First-principles data

PBEsol+DMFT gives Co_In in cubic In2Ge2O7 (1 in every 8 substituted) a largest long-lived d-shell local moment in the paramagnetic state of 3.825 Bohr magnetons and a largest instantaneous d-shell moment m_inst of 3.846 Bohr magnetons.

PBEsol+DMFT predicts that Ti_Mn (next to 4 Mn and 4 Sn) in Mn2CoSn (#216) (1 in every 16 substituted) has a largest long-lived d-shell local moment in the paramagnetic state of 3.575 Bohr magnetons and a largest instantaneous d-shell moment m_inst of 3.721 Bohr magnetons.

PBEsol+DMFT gives CoPt3Ni4 (P4/mmm) a largest long-lived d-shell local moment in the paramagnetic state of 1.501 Bohr magnetons and a largest instantaneous d-shell moment m_inst of 1.842 Bohr magnetons.

PBEsol+DMFT gives CaTaNb2O8 (Cm) a largest long-lived d-shell local moment in the paramagnetic state of 0.458 Bohr magnetons, a largest instantaneous d-shell moment m_inst of 1.462 Bohr magnetons and a quasiparticle mass enhancement 1/Z of 1.573.